{"formula": "Ag3Ca2Sn", "sg": "#166", "xc": "DFT (PBEsol)", "E_f [eV/atom]": -0.39}
{"formula": "Br2HLu", "sg": "#194", "xc": "r2SCAN+D3(BJ)", "harmonic mean of the directional hole effective masses [mₑ]": 1.325, "G_VRH [GPa]": 18.79, "modulus of elasticity (Hill average) [GPa]": 46.81, "C11 [GPa]": 110.2, "C12 [GPa]": 27.14}
{"formula": "Al2As2In3P3", "sg": "#44", "case": "(001) in-plane biaxial strain of +1%", "xc": "DFT (PBEsol)", "remark": "without LO-TO splitting", "highest-frequency Γ mode without LO–TO splitting [cm-1]": 399}
{"formula": "Mg2Zn3S3Te2", "sg": "R3m", "case": "-1% uniaxial strain along [1-100]", "xc": "PET-OMat-S (machine-learned potential)", "atomic volume [Å³ per atom]": 25.0}
{"formula": "zirconium molybdate (ZrMo2O8)", "sg": "#15", "case": "-2.25% axial strain along [001] at fixed cross-section", "xc": "DFT-LDA", "calculated VBM–CBM gap [eV]": 2.89}
{"formula": "AlGaO3SZn", "sg": "#1", "xc": "HSE06 hybrid DFT", "calculated VBM–CBM gap [eV]": 3.75}
{"formula": "Ba2IrO4", "sg": "#139", "case": "-1.5% axial strain along [110] at fixed cross-section", "xc": "MACE-MPA-0 (machine-learned potential)", "total energy per atom referenced to zero strain [meV/atom]": 1.902, "uniaxial stress (tension positive) [GPa]": -2.599}
{"formula": "MgNbPt2", "sg": "#123", "xc": "r2SCAN meta-GGA", "atomic volume [Å³ per atom]": 15.8}